First-principles data

AgCd2AlSe4 [I-42m] by DFT-HSE06 → calculated bandgap energy 1.85 eV
BaZn2(AsO4)2 [P21/c] by DFT-HSE06 → calculated bandgap energy 5.20 eV
Rb2TlUCl8 [P2/m] by DFT-HSE06 → calculated bandgap energy 1.40 eV
InNbO4 [Cmmm] by DFT-HSE06 → calculated bandgap energy 3.58 eV
MgMnRh4Ga2 [P4/mmm] by DFT-r2SCAN → calculated bandgap energy 0.00 eV
MgNbN2 [I41/amd] by DFT-r2SCAN → calculated bandgap energy 0.00 eV
AgZn2InS4 [I-42m] by DFT-HSE06 → calculated bandgap energy 2.18 eV; vs experiment: Ag0.5In0.5ZnS2 (alloy): optical gap 1.95 eV (solid solution of ZnS and AgInS2)
C2H4N12 [P21/c] by DFT-HSE06 → calculated bandgap energy 3.15 eV
RbYSe2 [R-3m] by r2SCAN+rVV10 → calculated bandgap energy 2.28 eV
MgMnSnO4 [Imma] by DFT-HSE06 → calculated bandgap energy 2.88 eV
NaNbN2 [R-3m] by DFT-HSE06 → calculated bandgap energy 1.91 eV
(NH4)2SrFe(CN)6·2H2O [C2/c] by DFT-HSE06 → calculated bandgap energy 5.88 eV
Ac2ONI [I-4m2] by DFT-HSE06 → calculated bandgap energy 2.03 eV
Dy3ReO7 [C2221] by DFT-HSE06 (remark: 4f levels left out) → calculated bandgap energy 1.84 eV
C8H5KO4 [Pca21] by DFT-HSE06 → calculated bandgap energy 4.68 eV
Np3(SH)S5 [Cmc21] by DFT-HSE06 → calculated bandgap energy 0.29 eV
LaZnSbO [R-3m] by DFT-HSE06 → calculated bandgap energy 0.87 eV
Sr3C3Te [P-6m2] by DFT-HSE06 → calculated bandgap energy 1.71 eV
C10H16N2S2 [C2/c] by DFT-HSE06 → calculated bandgap energy 4.05 eV
Bi2Mo3O12 [C2/c] by DFT-HSE06 → calculated bandgap energy 3.74 eV; vs experiment: Bi2Mo3O12 (P21/c): band gap 2.88 eV
CrB-type LaGa [Cmcm] by DFT-r2SCAN → calculated bandgap energy 0.00 eV
ordered Ni3Sn0.2Ge0.8 [P4/mmm] by DFT-r2SCAN → calculated bandgap energy 0.00 eV
C5H7N9 [Pc] by DFT-HSE06 → calculated bandgap energy 4.75 eV
Rh2MoO6 [P-31m] by DFT-HSE06 → calculated bandgap energy 0.78 eV